Calculated properties

Calculations on VIrCoNi (Pmmm, No. 47) with DFT (LDA) yield an orbital moment of the most magnetic element of 0.040 μB, a Poisson's ratio (Hill average) of 0.271, a longitudinal speed of sound in a polycrystal of 6.309 km/s, a transverse speed of sound in a polycrystal of 3.534 km/s and an elastic Debye temperature of 520.0 K.